compound, case, method, remark, carbon-13 contact hyperfine coupling [MHz], b(¹³C) (where A∥ = a + 2b) [MHz]
zincblende carborundum, "aluminum–boron complex (AlSi–BC), 3C polytype, charge -1, spin 1/2, about C3v symmetry, nucleus: C with 4 Si at 1.87 to 1.91 Å, 2.98 Å from the atom with the most spin, mean of 3 alike", r2SCAN on HSE06 geometries, in a test radical the isotropic part was over 25% off the all-electron value, 21.3, 4.99